Task: estimate the DFT-r2SCAN result for the Be–vacancy complex (Be_In–V_P) in zinc-blende InP (charge state 0) (remark: such values missed their lab check, which had only other elements; one k-point can split like atoms by about 0.3 eV).
Answer: initial-state P 2p core-level binding energy shift relative to the pristine crystal, averaged over 2 atoms at 4.4 Å from the defect center (higher value of 2 inequivalent site types at that distance) 0.19 eV, initial-state ΔBE(In 3d) vs. defect-free crystal (single atom at r = 4.9 Å from defect center) -0.03 eV, initial-state EB(defective) − EB(pristine) for In 3d, averaged over 2 atoms 5.0 Å from the defect center -0.02 eV, initial-state ΔBE(In 3d) vs. defect-free crystal (single atom at r = 5.4 Å from defect center) -0.14 eV and initial-state ΔBE(P 2p) vs. defect-free crystal (single atom at r = 5.6 Å from defect center) 0.16 eV

Q: What does DFT-r2SCAN give for Cd on Ga's site next to a vacancy of Ga in zinc-blende GaP (space group F-43m) (charge -2) (remark: such values missed their lab check, which had only other elements; one k-point can split like atoms by about 0.3 eV)?
A: The initial-state ΔBE(P 2p) vs. defect-free crystal (single atom at r = 1.5 Å from defect center) is -0.07 eV, the initial-state EB(defective) − EB(pristine) for P 2p, averaged over 2 atoms 2.8 Å from the defect center is -1.40 eV, the initial-state EB(defective) − EB(pristine) for P 2p, averaged over 2 atoms 3.2 Å from the defect center is -0.96 eV, the initial-state EB(defective) − EB(pristine) for Ga 2p, averaged over 2 atoms 3.3 Å from the defect center is -0.46 eV, the initial-state EB(defective) − EB(pristine) for Ga 2p, averaged over 2 atoms 3.4 Å from the defect center is -0.91 eV and the initial-state ΔBE(P 2p) vs. defect-free crystal (single atom at r = 3.4 Å from defect center) is 0.33 eV.